DFT results

- Ca(BC4N4)2·3H2O (P-1): r2SCAN+rVV10 formation energy -0.3 eV per atom
- Np3LaK4S8 (R-3m, #166): r2SCAN+rVV10 sizes of spin moments (with spin-orbit coupling, Np) 3.52 μB, net spin moment (with spin-orbit coupling) 11.63 μB per formula unit
- Dy (R-3m, #166): r²SCAN plasma frequency 3.02 eV, rms Fermi velocity 3.83 ×10⁵ m/s, resistivity times mean free path 21.4 ×10⁻¹⁶ Ω m², lowest plasma frequency 1.86 eV, highest plasma frequency 3.46 eV, resistivity times mean free path along best axis 16.7 ×10⁻¹⁶ Ω m²
- LiGaSe2O6 (I-42d, #122): r²SCAN mean Bader charge (Li) 0.91 e, mean Bader charge (Ga) 2.07 e, mean Bader charge (Se) 2.09 e, mean Bader charge (O) -1.19 e
- NbTaSnO6 (P-31c, #163): r²SCAN mean electron effective mass 1.20 electron masses
- Sn4IrRhEu2 (Amm2, #38): r²SCAN states at the Fermi level 0.57 per eV per atom
- NaBiHgF6 (P3): r²SCAN computed band gap 3.6 eV
- RhPbIO6 (P312, #149): r2SCAN shifted to the HSE06 gap + SOC refractive index at long wavelengths 2.29, electronic permittivity 5.26, refractive index at 589 nm 2.43, birefringence at long wavelengths 0.152, birefringence at 589 nm 0.204, onset of direct absorption at 1 per μm 2.75 eV
- RhV3 (Pm-3n, #223): r²SCAN electrons per atom (filled shells, V 3d) 3.9, band centre from the Fermi level (filled shells, V 3d) -1.86 eV, electrons per atom (filled shells, Rh 4d) 8.2, band centre from the Fermi level (filled shells, Rh 4d) -3.81 eV
- RhLaTe (F-43m, #216): r2SCAN+rVV10 shifted to the HSE06 gap refractive index at long wavelengths 3.73, electronic permittivity 13.9, refractive index at 589 nm 4.63, onset of direct absorption at 1 per μm 1.51 eV, computed onset above band gap 0.27 eV, onset of direct absorption at 10 per μm 1.66 eV
- C15H15CuNO5 (P21, #4): r2SCAN+rVV10 computed band gap 1.8 eV
- PdLaLiGe2 (I-4m2, #119): r²SCAN electrons per atom (filled shells, Ge 4s) 1.4, band centre from the Fermi level (filled shells, Ge 4s) -8.43 eV, electrons per atom (filled shells, Ge 4p) 3.0, band centre from the Fermi level (filled shells, Ge 4p) -2.38 eV
- Ba3PtAg2 (P2/m): r²SCAN plasma frequency 2.78 eV, rms Fermi velocity 4.07 ×10⁵ m/s, resistivity times mean free path 27.9 ×10⁻¹⁶ Ω m², lowest plasma frequency 2.25 eV, highest plasma frequency 3.03 eV, resistivity times mean free path along best axis 23.4 ×10⁻¹⁶ Ω m²
- PdSrO3 (Cmcm, #63): r²SCAN elastic constant (C44) 78.7 GPa, elastic constant (C55) 62.9 GPa, elastic constant (C66) 85.8 GPa
- AcTlI4 (C2/m, #12): r2SCAN+rVV10 formation energy -1.4 eV per atom
- PtIrRh2 (R-3m, #166): r²SCAN reflectance (450 nm) 76 %, reflectance (550 nm) 80 %, reflectance (633 nm) 80 %, reflectance (650 nm) 80 %